DFT results

| Compound | System | Theory | Remark | Result |
|---|---|---|---|---|
| Rb–Mo pair (neutral atoms, isolated) | lowest state found, E_int/Vnn, with Vnn the nuclear repulsion energy | scalar-relativistic r2SCAN | not checked against measurements | screening function χ at an internuclear separation of 1.4 Å 0.00242; screening function χ at an internuclear separation of 1.5 Å 0.00176; screening function χ at an internuclear separation of 1.6 Å 0.00129; screening function χ at an internuclear separation of 1.8 Å 0.000692; screening function χ at an internuclear separation of 2 Å 0.000383; screening function χ at an internuclear separation of 2.2 Å 0.000213 |
| N–Ca pair (neutral atoms, isolated) | lowest state found, E_int/Vnn, with Vnn the nuclear repulsion energy | scalar-relativistic r2SCAN | not checked against measurements | screening function χ at an internuclear separation of 1.5 Å 6.03e-06; screening function χ at an internuclear separation of 1.6 Å -0.000802; screening function χ at an internuclear separation of 1.8 Å -0.00161 |
| As–Kr pair (neutral atoms, isolated) | lowest state found, E_int/Vnn, with Vnn the nuclear repulsion energy | scalar-relativistic r2SCAN | not checked against measurements | screening function χ at an internuclear separation of 2.2 Å 0.000307; screening function χ at an internuclear separation of 2.4 Å 0.000254; screening function χ at an internuclear separation of 2.6 Å 0.000154; screening function χ at an internuclear separation of 2.8 Å 9.05e-05; screening function χ at an internuclear separation of 3 Å 5.15e-05; screening function χ at an internuclear separation of 3.25 Å 2.37e-05 |
| F–Ar pair (neutral atoms, isolated) | lowest state found, E_int/Vnn, with Vnn the nuclear repulsion energy | scalar-relativistic r2SCAN | not checked against measurements | screening function χ at an internuclear separation of 0.35 Å 0.159; screening function χ at an internuclear separation of 0.4 Å 0.133; screening function χ at an internuclear separation of 0.45 Å 0.113; screening function χ at an internuclear separation of 0.5 Å 0.0965; screening function χ at an internuclear separation of 0.6 Å 0.0655; screening function χ at an internuclear separation of 0.7 Å 0.0429 |
| Ti–Tl pair (neutral atoms, isolated) | lowest state found, E_int/Vnn, with Vnn the nuclear repulsion energy | scalar-relativistic r2SCAN | not checked against measurements; r2SCAN's free Ti atom has a configuration that isn't the lowest in CCSD(T); lacks spin-orbit coupling, which matters here | screening function χ at an internuclear separation of 1.6 Å 0.00105; screening function χ at an internuclear separation of 1.8 Å 0.000511; screening function χ at an internuclear separation of 2 Å 0.000190; screening function χ at an internuclear separation of 2.2 Å 9.19e-06; screening function χ at an internuclear separation of 2.4 Å -8.41e-05 |
| an isolated pair of neutral Ag and In atoms | lowest electronic state found, the interaction energy over the bare nuclei's repulsion | scalar-relativistic r2SCAN | not checked against measurements | screening function χ at an internuclear separation of 0.8 Å 0.0154; screening function χ at an internuclear separation of 0.9 Å 0.0109; screening function χ at an internuclear separation of 1 Å 0.00784; screening function χ at an internuclear separation of 1.1 Å 0.00564; screening function χ at an internuclear separation of 1.2 Å 0.00404; screening function χ at an internuclear separation of 1.3 Å 0.00285 |
| Sb–Cs pair (neutral atoms, isolated) | lowest state found, E_int/Vnn, with Vnn the nuclear repulsion energy | scalar-relativistic r2SCAN | not checked against measurements | screening function χ at an internuclear separation of 0.35 Å 0.0868; screening function χ at an internuclear separation of 0.4 Å 0.0696; screening function χ at an internuclear separation of 0.45 Å 0.0562; screening function χ at an internuclear separation of 0.5 Å 0.0461; screening function χ at an internuclear separation of 0.6 Å 0.0308; screening function χ at an internuclear separation of 0.7 Å 0.0215 |
| an isolated pair of neutral Cu and Nb atoms | lowest electronic state found, the interaction energy over the bare nuclei's repulsion | scalar-relativistic r2SCAN | not checked against measurements | screening function χ at an internuclear separation of 2.2 Å -0.000220 |
| Rb–I pair (neutral atoms, isolated) | lowest state found, E_int/Vnn, with Vnn the nuclear repulsion energy | scalar-relativistic r2SCAN | not checked against measurements | screening function χ at an internuclear separation of 2.2 Å 0.000161; screening function χ at an internuclear separation of 2.4 Å -7.04e-05; screening function χ at an internuclear separation of 2.6 Å -0.000220 |
| La–Hf pair (neutral atoms, isolated) | lowest state found, E_int/Vnn, with Vnn the nuclear repulsion energy | scalar-relativistic r2SCAN | not checked against measurements | screening function χ at an internuclear separation of 0.9 Å 0.00720; screening function χ at an internuclear separation of 1 Å 0.00505 |
| C–La pair (neutral atoms, isolated) | lowest state found, E_int/Vnn, with Vnn the nuclear repulsion energy | scalar-relativistic r2SCAN | not checked against measurements | screening function χ at an internuclear separation of 0.15 Å 0.335; screening function χ at an internuclear separation of 0.2 Å 0.256; screening function χ at an internuclear separation of 0.25 Å 0.197; screening function χ at an internuclear separation of 0.3 Å 0.156; screening function χ at an internuclear separation of 0.35 Å 0.126; screening function χ at an internuclear separation of 0.4 Å 0.104 |
| O–Rh pair (neutral atoms, isolated) | lowest state found, E_int/Vnn, with Vnn the nuclear repulsion energy | scalar-relativistic r2SCAN | not checked against measurements | screening function χ at an internuclear separation of 1 Å 0.00712; screening function χ at an internuclear separation of 1.1 Å 0.00414; screening function χ at an internuclear separation of 1.2 Å 0.00202; screening function χ at an internuclear separation of 1.3 Å 0.000554; screening function χ at an internuclear separation of 1.4 Å -0.000415; screening function χ at an internuclear separation of 1.5 Å -0.00101 |
| Zr–Xe pair (neutral atoms, isolated) | lowest state found, E_int/Vnn, with Vnn the nuclear repulsion energy | scalar-relativistic r2SCAN | not checked against measurements | screening function χ at an internuclear separation of 0.8 Å 0.0163; screening function χ at an internuclear separation of 0.9 Å 0.0118; screening function χ at an internuclear separation of 1 Å 0.00884 |
| Ne–Ba pair (neutral atoms, isolated) | lowest state found, E_int/Vnn, with Vnn the nuclear repulsion energy | scalar-relativistic r2SCAN | not checked against measurements | screening function χ at an internuclear separation of 1.2 Å 0.00615; screening function χ at an internuclear separation of 1.3 Å 0.00464; screening function χ at an internuclear separation of 1.4 Å 0.00353; screening function χ at an internuclear separation of 1.5 Å 0.00267; screening function χ at an internuclear separation of 1.6 Å 0.00200; screening function χ at an internuclear separation of 1.8 Å 0.00108 |
| Ne–W pair (neutral atoms, isolated) | lowest state found, E_int/Vnn, with Vnn the nuclear repulsion energy | scalar-relativistic r2SCAN | not checked against measurements | screening function χ at an internuclear separation of 0.6 Å 0.0330; screening function χ at an internuclear separation of 0.7 Å 0.0217 |
| Ne–Lu pair (neutral atoms, isolated) | lowest state found, E_int/Vnn, with Vnn the nuclear repulsion energy | scalar-relativistic r2SCAN | not checked against measurements | screening function χ at an internuclear separation of 3.25 Å 1.12e-05 |